First-principles data

According to r²SCAN+U, CrSnO2 (P63/mmc) has a phonon contribution to the Helmholtz free energy (T = 50 K) of 60 meV atom⁻¹, a phonon contribution to the Helmholtz free energy (T = 100 K) of 58 meV atom⁻¹, a phonon contribution to the Helmholtz free energy (T = 200 K) of 47 meV atom⁻¹, a phonon contribution to the Helmholtz free energy (T = 298 K) of 29 meV atom⁻¹, a phonon contribution to the Helmholtz free energy (T = 600 K) of -64 meV atom⁻¹ and a phonon contribution to the Helmholtz free energy (T = 1000 K) of -244 meV atom⁻¹.

According to DFT (r2SCAN), Sr2CoN2 (I4/mmm) has a phonon contribution to the Helmholtz free energy (T = 50 K) of 47 meV atom⁻¹, a phonon contribution to the Helmholtz free energy (T = 100 K) of 44 meV atom⁻¹, a phonon contribution to the Helmholtz free energy (T = 200 K) of 29 meV atom⁻¹, a phonon contribution to the Helmholtz free energy (T = 298 K) of 5 meV atom⁻¹, a phonon contribution to the Helmholtz free energy (T = 600 K) of -109 meV atom⁻¹ and a phonon contribution to the Helmholtz free energy (T = 1000 K) of -318 meV atom⁻¹.

At the DFT (r2SCAN) level, LaIr2O6 (P-31m) shows a phonon contribution to the Helmholtz free energy (T = 50 K) of 63 meV atom⁻¹, a phonon contribution to the Helmholtz free energy (T = 100 K) of 61 meV atom⁻¹, a phonon contribution to the Helmholtz free energy (T = 200 K) of 50 meV atom⁻¹, a phonon contribution to the Helmholtz free energy (T = 298 K) of 32 meV atom⁻¹, a phonon contribution to the Helmholtz free energy (T = 600 K) of -61 meV atom⁻¹ and a phonon contribution to the Helmholtz free energy (T = 1000 K) of -239 meV atom⁻¹.

According to DFT (r2SCAN), Ir3S8 (R-3) has a phonon contribution to the Helmholtz free energy (T = 50 K) of 51 meV atom⁻¹, a phonon contribution to the Helmholtz free energy (T = 100 K) of 49 meV atom⁻¹, a phonon contribution to the Helmholtz free energy (T = 200 K) of 39 meV atom⁻¹, a phonon contribution to the Helmholtz free energy (T = 298 K) of 19 meV atom⁻¹, a phonon contribution to the Helmholtz free energy (T = 600 K) of -79 meV atom⁻¹ and a phonon contribution to the Helmholtz free energy (T = 1000 K) of -268 meV atom⁻¹.

According to r²SCAN+rVV10, PSe (P21/c) has a phonon contribution to the Helmholtz free energy (T = 50 K) of 39 meV atom⁻¹, a phonon contribution to the Helmholtz free energy (T = 100 K) of 34 meV atom⁻¹, a phonon contribution to the Helmholtz free energy (T = 200 K) of 14 meV atom⁻¹, a phonon contribution to the Helmholtz free energy (T = 298 K) of -15 meV atom⁻¹, a phonon contribution to the Helmholtz free energy (T = 600 K) of -146 meV atom⁻¹ and a phonon contribution to the Helmholtz free energy (T = 1000 K) of -378 meV atom⁻¹.

At the DFT (r2SCAN) level, GaAl2CrS6 (C2/c) shows a phonon contribution to the Helmholtz free energy (T = 50 K) of 48 meV atom⁻¹, a phonon contribution to the Helmholtz free energy (T = 100 K) of 46 meV atom⁻¹, a phonon contribution to the Helmholtz free energy (T = 200 K) of 34 meV atom⁻¹, a phonon contribution to the Helmholtz free energy (T = 298 K) of 13 meV atom⁻¹, a phonon contribution to the Helmholtz free energy (T = 600 K) of -92 meV atom⁻¹ and a phonon contribution to the Helmholtz free energy (T = 1000 K) of -289 meV atom⁻¹.

According to DFT (r2SCAN), Ca2Ru3O8 (C2/m) has a phonon contribution to the Helmholtz free energy (T = 50 K) of 67 meV atom⁻¹, a phonon contribution to the Helmholtz free energy (T = 100 K) of 65 meV atom⁻¹, a phonon contribution to the Helmholtz free energy (T = 200 K) of 57 meV atom⁻¹, a phonon contribution to the Helmholtz free energy (T = 298 K) of 42 meV atom⁻¹, a phonon contribution to the Helmholtz free energy (T = 600 K) of -41 meV atom⁻¹ and a phonon contribution to the Helmholtz free energy (T = 1000 K) of -207 meV atom⁻¹.

At the r²SCAN+rVV10 level, Al(OH)2Br·2H2O (C2/c) shows a phonon contribution to the Helmholtz free energy (T = 50 K) of 188 meV atom⁻¹, a phonon contribution to the Helmholtz free energy (T = 100 K) of 187 meV atom⁻¹, a phonon contribution to the Helmholtz free energy (T = 200 K) of 180 meV atom⁻¹, a phonon contribution to the Helmholtz free energy (T = 298 K) of 168 meV atom⁻¹, a phonon contribution to the Helmholtz free energy (T = 600 K) of 104 meV atom⁻¹ and a phonon contribution to the Helmholtz free energy (T = 1000 K) of -23 meV atom⁻¹.

At the r²SCAN+U+rVV10 level, MoF5 (C2/m) shows a phonon contribution to the Helmholtz free energy (T = 50 K) of 57 meV atom⁻¹, a phonon contribution to the Helmholtz free energy (T = 100 K) of 54 meV atom⁻¹, a phonon contribution to the Helmholtz free energy (T = 200 K) of 40 meV atom⁻¹, a phonon contribution to the Helmholtz free energy (T = 298 K) of 17 meV atom⁻¹, a phonon contribution to the Helmholtz free energy (T = 600 K) of -91 meV atom⁻¹ and a phonon contribution to the Helmholtz free energy (T = 1000 K) of -289 meV atom⁻¹.

At the DFT (r2SCAN) level, CaLaMgAl2Si3O12(OH) (P21/m) shows a phonon contribution to the Helmholtz free energy (T = 50 K) of 98 meV atom⁻¹, a phonon contribution to the Helmholtz free energy (T = 100 K) of 97 meV atom⁻¹, a phonon contribution to the Helmholtz free energy (T = 200 K) of 91 meV atom⁻¹, a phonon contribution to the Helmholtz free energy (T = 298 K) of 80 meV atom⁻¹, a phonon contribution to the Helmholtz free energy (T = 600 K) of 14 meV atom⁻¹ and a phonon contribution to the Helmholtz free energy (T = 1000 K) of -125 meV atom⁻¹.

At the r²SCAN+rVV10 level, Ge2TeS2 (Cc) shows a phonon contribution to the Helmholtz free energy (T = 50 K) of 31 meV atom⁻¹, a phonon contribution to the Helmholtz free energy (T = 100 K) of 25 meV atom⁻¹, a phonon contribution to the Helmholtz free energy (T = 200 K) of 2 meV atom⁻¹, a phonon contribution to the Helmholtz free energy (T = 298 K) of -32 meV atom⁻¹, a phonon contribution to the Helmholtz free energy (T = 600 K) of -178 meV atom⁻¹ and a phonon contribution to the Helmholtz free energy (T = 1000 K) of -431 meV atom⁻¹.

At the r²SCAN+U level, Ni3TeO8 (P2) shows a phonon contribution to the Helmholtz free energy (T = 50 K) of 73 meV atom⁻¹, a phonon contribution to the Helmholtz free energy (T = 100 K) of 72 meV atom⁻¹, a phonon contribution to the Helmholtz free energy (T = 200 K) of 66 meV atom⁻¹, a phonon contribution to the Helmholtz free energy (T = 298 K) of 53 meV atom⁻¹, a phonon contribution to the Helmholtz free energy (T = 600 K) of -21 meV atom⁻¹ and a phonon contribution to the Helmholtz free energy (T = 1000 K) of -175 meV atom⁻¹.

According to r²SCAN+U, Ba5Nd8Mn4O21 (I4/m) has a phonon contribution to the Helmholtz free energy (T = 50 K) of 47 meV atom⁻¹, a phonon contribution to the Helmholtz free energy (T = 100 K) of 44 meV atom⁻¹, a phonon contribution to the Helmholtz free energy (T = 200 K) of 30 meV atom⁻¹, a phonon contribution to the Helmholtz free energy (T = 298 K) of 6 meV atom⁻¹, a phonon contribution to the Helmholtz free energy (T = 600 K) of -105 meV atom⁻¹ and a phonon contribution to the Helmholtz free energy (T = 1000 K) of -310 meV atom⁻¹.

According to DFT (r2SCAN), Na4Ga3Ge3O12Br sodalite has a phonon contribution to the Helmholtz free energy (T = 50 K) of 66 meV atom⁻¹, a phonon contribution to the Helmholtz free energy (T = 100 K) of 63 meV atom⁻¹, a phonon contribution to the Helmholtz free energy (T = 200 K) of 52 meV atom⁻¹, a phonon contribution to the Helmholtz free energy (T = 298 K) of 32 meV atom⁻¹, a phonon contribution to the Helmholtz free energy (T = 600 K) of -64 meV atom⁻¹ and a phonon contribution to the Helmholtz free energy (T = 1000 K) of -246 meV atom⁻¹.

At the DFT (r2SCAN) level, Be3P2 (P42/nmc) shows a phonon contribution to the Helmholtz free energy (T = 50 K) of 70 meV atom⁻¹, a phonon contribution to the Helmholtz free energy (T = 100 K) of 69 meV atom⁻¹, a phonon contribution to the Helmholtz free energy (T = 200 K) of 63 meV atom⁻¹, a phonon contribution to the Helmholtz free energy (T = 298 K) of 50 meV atom⁻¹, a phonon contribution to the Helmholtz free energy (T = 600 K) of -26 meV atom⁻¹ and a phonon contribution to the Helmholtz free energy (T = 1000 K) of -181 meV atom⁻¹.

At the r²SCAN+U level, Ba4FeTi2O10 (Cmce) shows a phonon contribution to the Helmholtz free energy (T = 50 K) of 57 meV atom⁻¹, a phonon contribution to the Helmholtz free energy (T = 100 K) of 55 meV atom⁻¹, a phonon contribution to the Helmholtz free energy (T = 200 K) of 43 meV atom⁻¹, a phonon contribution to the Helmholtz free energy (T = 298 K) of 22 meV atom⁻¹, a phonon contribution to the Helmholtz free energy (T = 600 K) of -78 meV atom⁻¹ and a phonon contribution to the Helmholtz free energy (T = 1000 K) of -266 meV atom⁻¹.

At the DFT (r2SCAN) level, K2Na2CeO4 (C2/m) shows a phonon contribution to the Helmholtz free energy (T = 50 K) of 44 meV atom⁻¹, a phonon contribution to the Helmholtz free energy (T = 100 K) of 42 meV atom⁻¹, a phonon contribution to the Helmholtz free energy (T = 200 K) of 29 meV atom⁻¹, a phonon contribution to the Helmholtz free energy (T = 298 K) of 7 meV atom⁻¹, a phonon contribution to the Helmholtz free energy (T = 600 K) of -103 meV atom⁻¹ and a phonon contribution to the Helmholtz free energy (T = 1000 K) of -307 meV atom⁻¹.

At the DFT (r2SCAN) level, AgZnRhF6 (P-31c) shows a phonon contribution to the Helmholtz free energy (T = 50 K) of 48 meV atom⁻¹, a phonon contribution to the Helmholtz free energy (T = 100 K) of 45 meV atom⁻¹, a phonon contribution to the Helmholtz free energy (T = 200 K) of 30 meV atom⁻¹, a phonon contribution to the Helmholtz free energy (T = 298 K) of 7 meV atom⁻¹, a phonon contribution to the Helmholtz free energy (T = 600 K) of -105 meV atom⁻¹ and a phonon contribution to the Helmholtz free energy (T = 1000 K) of -311 meV atom⁻¹.

According to r²SCAN+rVV10, Ag(C4H4N2)(NO2) (C2/c) has a phonon contribution to the Helmholtz free energy (T = 50 K) of 174 meV atom⁻¹, a phonon contribution to the Helmholtz free energy (T = 100 K) of 171 meV atom⁻¹, a phonon contribution to the Helmholtz free energy (T = 200 K) of 162 meV atom⁻¹, a phonon contribution to the Helmholtz free energy (T = 298 K) of 148 meV atom⁻¹, a phonon contribution to the Helmholtz free energy (T = 600 K) of 82 meV atom⁻¹ and a phonon contribution to the Helmholtz free energy (T = 1000 K) of -45 meV atom⁻¹.

According to DFT (r2SCAN), Ge2P2S6 (P21/c) has a phonon contribution to the Helmholtz free energy (T = 50 K) of 45 meV atom⁻¹, a phonon contribution to the Helmholtz free energy (T = 100 K) of 41 meV atom⁻¹, a phonon contribution to the Helmholtz free energy (T = 200 K) of 24 meV atom⁻¹, a phonon contribution to the Helmholtz free energy (T = 298 K) of -1 meV atom⁻¹, a phonon contribution to the Helmholtz free energy (T = 600 K) of -121 meV atom⁻¹ and a phonon contribution to the Helmholtz free energy (T = 1000 K) of -337 meV atom⁻¹.

According to r²SCAN+rVV10, Sb2Te3 (P-3m1) has a phonon contribution to the Helmholtz free energy (T = 50 K) of 15 meV atom⁻¹, a phonon contribution to the Helmholtz free energy (T = 100 K) of 7 meV atom⁻¹, a phonon contribution to the Helmholtz free energy (T = 200 K) of -26 meV atom⁻¹, a phonon contribution to the Helmholtz free energy (T = 298 K) of -70 meV atom⁻¹, a phonon contribution to the Helmholtz free energy (T = 600 K) of -250 meV atom⁻¹ and a phonon contribution to the Helmholtz free energy (T = 1000 K) of -549 meV atom⁻¹.

At the r²SCAN+U level, CrF2 (P21/c) shows a phonon contribution to the Helmholtz free energy (T = 50 K) of 49 meV atom⁻¹, a phonon contribution to the Helmholtz free energy (T = 100 K) of 47 meV atom⁻¹, a phonon contribution to the Helmholtz free energy (T = 200 K) of 34 meV atom⁻¹, a phonon contribution to the Helmholtz free energy (T = 298 K) of 12 meV atom⁻¹, a phonon contribution to the Helmholtz free energy (T = 600 K) of -94 meV atom⁻¹ and a phonon contribution to the Helmholtz free energy (T = 1000 K) of -293 meV atom⁻¹.

According to DFT (r2SCAN), Ca3Al3SbSi2O14 (P321) has a phonon contribution to the Helmholtz free energy (T = 50 K) of 83 meV atom⁻¹, a phonon contribution to the Helmholtz free energy (T = 100 K) of 82 meV atom⁻¹, a phonon contribution to the Helmholtz free energy (T = 200 K) of 74 meV atom⁻¹, a phonon contribution to the Helmholtz free energy (T = 298 K) of 61 meV atom⁻¹, a phonon contribution to the Helmholtz free energy (T = 600 K) of -14 meV atom⁻¹ and a phonon contribution to the Helmholtz free energy (T = 1000 K) of -166 meV atom⁻¹.

According to DFT (r2SCAN), Hf3BN2 (Immm) has a phonon contribution to the Helmholtz free energy (T = 50 K) of 62 meV atom⁻¹, a phonon contribution to the Helmholtz free energy (T = 100 K) of 60 meV atom⁻¹, a phonon contribution to the Helmholtz free energy (T = 200 K) of 50 meV atom⁻¹, a phonon contribution to the Helmholtz free energy (T = 298 K) of 31 meV atom⁻¹, a phonon contribution to the Helmholtz free energy (T = 600 K) of -62 meV atom⁻¹ and a phonon contribution to the Helmholtz free energy (T = 1000 K) of -242 meV atom⁻¹.

According to DFT (r2SCAN), La7GdO12 (I212121) has a phonon contribution to the Helmholtz free energy (T = 50 K) of 47 meV atom⁻¹, a phonon contribution to the Helmholtz free energy (T = 100 K) of 45 meV atom⁻¹, a phonon contribution to the Helmholtz free energy (T = 200 K) of 33 meV atom⁻¹, a phonon contribution to the Helmholtz free energy (T = 298 K) of 11 meV atom⁻¹, a phonon contribution to the Helmholtz free energy (T = 600 K) of -96 meV atom⁻¹ and a phonon contribution to the Helmholtz free energy (T = 1000 K) of -295 meV atom⁻¹.

At the r²SCAN+U level, ZnMn2O4 (I41/amd) shows a phonon contribution to the Helmholtz free energy (T = 50 K) of 68 meV atom⁻¹, a phonon contribution to the Helmholtz free energy (T = 100 K) of 66 meV atom⁻¹, a phonon contribution to the Helmholtz free energy (T = 200 K) of 59 meV atom⁻¹, a phonon contribution to the Helmholtz free energy (T = 298 K) of 44 meV atom⁻¹, a phonon contribution to the Helmholtz free energy (T = 600 K) of -37 meV atom⁻¹ and a phonon contribution to the Helmholtz free energy (T = 1000 K) of -201 meV atom⁻¹.

At the r²SCAN+rVV10 level, BaCaZnP2 (Cmc21) shows a phonon contribution to the Helmholtz free energy (T = 50 K) of 32 meV atom⁻¹, a phonon contribution to the Helmholtz free energy (T = 100 K) of 28 meV atom⁻¹, a phonon contribution to the Helmholtz free energy (T = 200 K) of 10 meV atom⁻¹, a phonon contribution to the Helmholtz free energy (T = 298 K) of -20 meV atom⁻¹, a phonon contribution to the Helmholtz free energy (T = 600 K) of -152 meV atom⁻¹ and a phonon contribution to the Helmholtz free energy (T = 1000 K) of -387 meV atom⁻¹.

At the r²SCAN+rVV10 level, C8H10BrNO (P-1) shows a phonon contribution to the Helmholtz free energy (T = 50 K) of 219 meV atom⁻¹, a phonon contribution to the Helmholtz free energy (T = 100 K) of 218 meV atom⁻¹, a phonon contribution to the Helmholtz free energy (T = 200 K) of 212 meV atom⁻¹, a phonon contribution to the Helmholtz free energy (T = 298 K) of 203 meV atom⁻¹, a phonon contribution to the Helmholtz free energy (T = 600 K) of 156 meV atom⁻¹ and a phonon contribution to the Helmholtz free energy (T = 1000 K) of 59 meV atom⁻¹.

According to DFT (r2SCAN), MgZnF4 (Pnc2) has a phonon contribution to the Helmholtz free energy (T = 50 K) of 54 meV atom⁻¹, a phonon contribution to the Helmholtz free energy (T = 100 K) of 53 meV atom⁻¹, a phonon contribution to the Helmholtz free energy (T = 200 K) of 43 meV atom⁻¹, a phonon contribution to the Helmholtz free energy (T = 298 K) of 25 meV atom⁻¹, a phonon contribution to the Helmholtz free energy (T = 600 K) of -69 meV atom⁻¹ and a phonon contribution to the Helmholtz free energy (T = 1000 K) of -251 meV atom⁻¹.

According to r²SCAN+rVV10, C8H24O12Si8 (R-3) has a phonon contribution to the Helmholtz free energy (T = 50 K) of 190 meV atom⁻¹, a phonon contribution to the Helmholtz free energy (T = 100 K) of 189 meV atom⁻¹, a phonon contribution to the Helmholtz free energy (T = 200 K) of 182 meV atom⁻¹, a phonon contribution to the Helmholtz free energy (T = 298 K) of 171 meV atom⁻¹, a phonon contribution to the Helmholtz free energy (T = 600 K) of 115 meV atom⁻¹ and a phonon contribution to the Helmholtz free energy (T = 1000 K) of 1 meV atom⁻¹.

At the r²SCAN+rVV10 level, MgAl2Te4 (I-42m) shows a phonon contribution to the Helmholtz free energy (T = 50 K) of 30 meV atom⁻¹, a phonon contribution to the Helmholtz free energy (T = 100 K) of 25 meV atom⁻¹, a phonon contribution to the Helmholtz free energy (T = 200 K) of 2 meV atom⁻¹, a phonon contribution to the Helmholtz free energy (T = 298 K) of -32 meV atom⁻¹, a phonon contribution to the Helmholtz free energy (T = 600 K) of -176 meV atom⁻¹ and a phonon contribution to the Helmholtz free energy (T = 1000 K) of -428 meV atom⁻¹.

According to r²SCAN+rVV10, ZrSeS (P21/m) has a phonon contribution to the Helmholtz free energy (T = 50 K) of 34 meV atom⁻¹, a phonon contribution to the Helmholtz free energy (T = 100 K) of 30 meV atom⁻¹, a phonon contribution to the Helmholtz free energy (T = 200 K) of 12 meV atom⁻¹, a phonon contribution to the Helmholtz free energy (T = 298 K) of -16 meV atom⁻¹, a phonon contribution to the Helmholtz free energy (T = 600 K) of -145 meV atom⁻¹ and a phonon contribution to the Helmholtz free energy (T = 1000 K) of -375 meV atom⁻¹.